formula & space group & functional & V/N [Å3/atom] \\
\hline
Sn₄SiGe₃O₁₆ & Imm2 & r2SCAN+rVV10 & 10.4 \\